Computed values

At the diffusion Monte Carlo on cohesion (with LDA's fixed nodes) level, the barium magnesium oxide BaMg2O3 in Immm shows an atomisation energy per atom calculated with diffusion QMC of 5.05 eV per atom. At the diffusion Monte Carlo on cohesion (with LDA's fixed nodes) level, Kurrol's salt (sodium metaphosphate) in P21/c shows an atomisation energy per atom calculated with diffusion QMC of 4.99 eV per atom. At the diffusion Monte Carlo on cohesion (with LDA's fixed nodes) level, Al2CS in R-3m shows an atomisation energy per atom calculated with diffusion QMC of 5.14 eV per atom. At the diffusion Monte Carlo on cohesion (with LDA's fixed nodes) level, calcite-type scandium borate shows an atomisation energy per atom calculated with diffusion QMC of 6.99 eV per atom. At the diffusion Monte Carlo on cohesion (with LDA's fixed nodes) level, Ba3P14 in P21/c shows an atomisation energy per atom calculated with diffusion QMC of 3.67 eV per atom. According to diffusion Monte Carlo on cohesion (with LDA's fixed nodes), NaSbSe2 in R-3m has an atomisation energy per atom calculated with diffusion QMC of 2.90 eV per atom. According to diffusion Monte Carlo on cohesion (with LDA's fixed nodes), KSi2O4(OH) in C2/m has an atomisation energy per atom calculated with diffusion QMC of 5.53 eV per atom. According to diffusion Monte Carlo on cohesion (with LDA's fixed nodes), the barium strontium magnesium arsenide BaSrMgAs2 in Cmc21 has an atomisation energy per atom calculated with diffusion QMC of 3.45 eV per atom. According to diffusion Monte Carlo on cohesion (with LDA's fixed nodes), Al2SiO4F2 in Pnma has an atomisation energy per atom calculated with diffusion QMC of 6.20 eV per atom. According to diffusion Monte Carlo on cohesion (with LDA's fixed nodes), the magnesium zirconium oxide MgZr4O9 in C2/m has an atomisation energy per atom calculated with diffusion QMC of 7.24 eV per atom. According to diffusion Monte Carlo on cohesion (with LDA's fixed nodes), Sr3OTe2 in C2/c has an atomisation energy per atom calculated with diffusion QMC of 4.42 eV per atom. According to diffusion Monte Carlo on cohesion (with LDA's fixed nodes), Ca4N2ClF in R-3m has an atomisation energy per atom calculated with diffusion QMC of 4.36 eV per atom. At the diffusion Monte Carlo on cohesion (with LDA's fixed nodes) level, β-boron trioxide shows an atomisation energy per atom calculated with diffusion QMC of 6.69 eV per atom. In experiments on B2O3 (phase not stated), the cohesive energy is 3145.7 kJ/mol (298 K, enthalpy of atomisation at 298.15 K). According to diffusion Monte Carlo on cohesion (with LDA's fixed nodes), ordered InAs0.5P0.5 in P-4m2 has an atomisation energy per atom calculated with diffusion QMC of 3.16 eV per atom. At the diffusion Monte Carlo on cohesion (with LDA's fixed nodes) level, pseudowollastonite-type strontium metasilicate shows an atomisation energy per atom calculated with diffusion QMC of 6.285 eV per atom. At the diffusion Monte Carlo on cohesion (with LDA's fixed nodes) level, CsSbSe2 in P21/c shows an atomisation energy per atom calculated with diffusion QMC of 2.95 eV per atom.